Calculated properties

1. reaction ZrCp2Cl2* + AlCl3* → ZrCp2Cl* + AlCl4* on Al-terminated D023-ZrAl3(110): harmonic transition-state theory on optB88-vdW//rev-vdW-DF2 (remark: the same calculation in rev-vdW-DF2 missed its lab check on barriers; a lower minimum lies just before the saddle; only an estimate, as no saddle converged; further bonds break past the saddle) 200 °C forward rate constant per site at unit coverages, log10(k/s⁻¹) 7.6, 300 °C forward rate constant per site at unit coverages, log10(k/s⁻¹) 8.4, 400 °C forward rate constant per site at unit coverages, log10(k/s⁻¹) 9.0
2. a-InGaO (In:Ga = 2:1), 20 O atoms (those within 4 Å of the defect) at an O vacancy with one H 4.1 Å away (charge -1; as H on metal; the missing O was bonded to 1 In and 2 Ga; the metals nearest to the vacant site are In at 1.6 Å, In at 1.6 Å, In at 2.9 Å, In at 3.2 Å and Ga at 3.5 Å): r²SCAN (remark: not checked against measurements; a learned potential made the glass; metals trap two of the electrons, and in HSE06 such forms are almost never as stable as charge +1; without the cell's charged background, about 0.2 eV higher per unit of positive charge) average initial-state O 1s BE shift vs. the same atoms in the defect-free cell -0.26 eV
3. amorphous mixed oxide of indium, gallium and zinc in the atomic proportions 2:1:3, In atom (bonded to 6 O at 2.13 to 2.41 Å), defect-free, quenched sample 6: r2SCAN with semicore states (remark: such values missed their lab check, which had only other elements; a learned potential made the glass) ¹¹⁵In quadrupolar coupling constant C_Q 226 MHz
4. Ga₂O₃ in the amorphous phase, Ga atom (bonded to 4 O; 3.74 Å from the defect) at an O vacancy (charge +2; the missing O was bonded to 3 Ga; nearest metals Ga at 1.6 Å, Ga at 2.5 Å, Ga at 2.7 Å, Ga at 3.2 Å and Ga at 3.3 Å): r²SCAN (remark: such values missed their lab check; a learned potential made the glass) ⁷¹Ga quadrupole coupling constant (C_Q) -11.0 MHz, quadrupole asymmetry parameter η 0.58
5. bare Ag(111), ordered monolayer of the thiol C6HF5S (R-SH → RS* + ½ H2, R = pentafluorophenyl), 3.47 molecules per nm², 2 per cell: rev-vdW-DF2 (remark: this kind of calculation missed its lab check; without the metal adatoms that real thiolates bind; such tilts were far too large) avg. tail tilt vs. surface normal 38 degrees
6. β-Si₃N₄(0001) functionalized with 6.0 NH₂ and 6.0 NH per square nanometer, reaction N-H* + Y(MeCp)3 → N-Y(MeCp)2* + MeCpH (first ligand exchange), 1.50 nm² cell: transition-state theory on HSE06-D3(BJ)//r2SCAN+rVV10 with a ωB97M-V cluster correction (remark: r2SCAN+rVV10 missed its lab check on barriers) log10 of the first-order rate constant in s⁻¹ for barrier crossing from the adsorbed state at 100 °C -12.9, log10 of the first-order rate constant in s⁻¹ for barrier crossing from the adsorbed state at 200 °C -7.6, log10 of the first-order rate constant in s⁻¹ for barrier crossing from the adsorbed state at 300 °C -4.1, log10 of the first-order rate constant in s⁻¹ for barrier crossing from the adsorbed state at 400 °C -1.7
7. rutile tin dioxide [P4₂/mnm], substitutional Cr impurity at the Sn site, charge -1, spin 3/2, about D2h symmetry, nucleus: O with 3 Sn at 2.06 to 2.07 Å, 4.27 Å from the atom with the most spin, mean of 8 alike: HSE06 ¹⁷O A-tensor eigenvalue of smallest magnitude -0.11 MHz, ¹⁷O HFC principal value A_ii (second largest in magnitude) -0.14 MHz, principal component of A(¹⁷O) with the largest absolute value -0.60 MHz, core-polarization contribution to the ¹⁷O isotropic hyperfine coupling constant 0.02 MHz
8. diamond cubic silicon, defect pair of a substitutional As impurity and a substitutional Pt impurity, net spin 1 μB at charge 0 and 2 μB at charge -1: HSE06 (remark: the spin is unsure) ε(0/−) − E_v 1.01 eV, E_c − ε(0/−) 0.13 eV
9. OH-terminated m-ZrO₂(-111) (4.5 bridging OH nm⁻²), surface O atom (bonded to 3 Zr, and to Mo of the adsorbate; 0.7 Å below the adsorbate-free surface's top heavy atom) beside intact adsorbed MoOCl4, coverage 0.75 per nm²: r2SCAN+rVV10 (remark: a bond of the surface opens) length of the shortest oxygen–zirconium bond 2.30 Å, largest bonded O–Zr distance 2.43 Å, O–Mo bond length to the adsorbate 2.07 Å
10. single Ni atom adsorbed on Pt(111) at a biaxial strain of −3%: GGA-PBEsol (remark: the same calculation in r2SCAN+rVV10 missed its lab check on metal adatoms) atomic adsorption energy with respect to the isolated atom (negative means binding) -4.285 eV
11. α-alumina [R-3c], defect pair of a substitutional Zn impurity at the Al site and a missing O atom, charge +2, spin 1/2, about C1 symmetry, nucleus: O with 3 Al at 1.84 to 2.03 Å and 1 Zn at 2.01 Å, 2.55 Å from the atom with the most spin: r2SCAN on HSE06 geometries (remark: the sign means little, as η is near 1) ¹⁷O NQCC -4.19 MHz
12. α-cristobalite SiO₂(101) at a hydroxyl coverage of 4.9 nm⁻² (one OH per silanol Si), reaction Ge-O-H* + GaMe3 → Ge-O-GaMe2* + CH4 (next cycle's ligand exchange; following O-H* + GeCl4 → O-GeCl3* + HCl and then O-GeCl3* + H2O → O-GeCl2(OH)* + HCl and then O-GeCl2(OH)* + H2O → O-GeCl(OH)2* + HCl and then O-GeCl(OH)2* + H2O → O-Ge(OH)3* + HCl; the grafted Ge is bonded to one O of the surface), 1.63 nm² cell: transition-state theory on r2SCAN+rVV10 (remark: this method missed its lab check on barriers) log10 of the first-order rate constant in s⁻¹ for barrier crossing from the adsorbed state at 300 °C 7.0, log10 of the first-order rate constant in s⁻¹ for barrier crossing from the adsorbed state at 400 °C 7.9